compound & space group & case & theory & remark & calculated E_gap [eV] & expt. \\
\hline
Co5 Ni2 Rh1 Ru2 & R-3m & - & r2SCAN & - & 0.0 & - \\
C1 W1 & P4/nmm & +2.25% equibiaxial strain in (100), other strain components zero & PBEsol & - & 0.0 & unstrained C1 W1 (P-6m2): band gap = 0 eV (a metal, no gap) \\
CH4N2O & P2_12_12 & 2 GPa & HSE06+D3(BJ) & - & 7.2 & - \\
Pb1 S1 & P6_3mc & +2% equibiaxial strain in (0001), other strain components zero & HSE06 & - & 0.8 & unstrained Pb1 S1 (phase not stated): band gap = 0.41 eV (bulk value) \\
Nb2V2Pt & Pm & Pm order with 55% unlike pairs & r2SCAN & - & 0.0 & - \\
Co1 Ir7 Ru4 & C2 & -2.4% axial strain in the [010] direction & r2SCAN & - & 0.0 & - \\
Cd1 O3 Sr2 & C2/m & - & PBEsol+D3(BJ) & - & 2.0 & - \\
Ir1 Mo1 O6 Ru1 & P-3m1 & 2 GPa & HSE06 & - & 0.0 & - \\
ZrSnO4 & I41md & - & HSE06 & - & 4.1 & - \\
Ge2Si11C & Imm2 & on the lattice of Sn2Si11C & LDA & - & 0.0 & - \\
Cs1 Cu1 Se1 & Cmcm & - & PBEsol0 & - & 3.3 & - \\
Al4 N1 P2 Sb1 & Amm2 & - & HSE06 & - & 0.0 & - \\
B1 Ni3 Sr1 & Imma & - & LDA & - & 0.0 & - \\
Mg1 S5 Sr4 & I4/mmm & - & r2SCAN & - & 2.7 & - \\
Bi1 Fe1 In2 O6 & R3 & - & HSE06 & not the ground state; doubtful: two programs disagree under PBEsol & 2.7 & - \\
Se3 Zr1 & Cmcm & under biaxial strain of -1% in the (010) plane & HSE06+D3(BJ) & - & 0.9 & unstrained Se3 Zr1 (Se3 Zr1 type, P21/m): optical gap = 1.25 eV \\
N1 Sn1 Ti2 & P6_3/mmc & - & N12 & - & 0.0 & - \\
O10 P2 Ta1 V1 & P4mm & 6 GPa & HSE06 & - & 2.9 & - \\
Ba3 Ni2 O5 & Cmmm & constrained to the Sr3Ni2O5 lattice & PBEsol & - & 0.0 & - \\
Bi2 Ni1 O9 Sr3 & P-3m1 & - & r2SCAN-L & - & 0.0 & - \\
Cu3 Se2 & R32 & under biaxial strain of +2.4% in the (0001) plane & HSE12s & - & 0.0 & - \\
K8 Li3 Na1 Sb4 & Imm2 & - & GW (G0W0@r2SCAN) & - & 1.4 & - \\
Ga1 Mn2 Nb1 & Fm-3m & spins antiparallel between neighbouring (110) planes & HSE12 & - & 0.0 & - \\
Ruddlesden–Popper K3Cd2F7 & I4/mmm & - & DD-RSH-CAM & - & 9.5 & - \\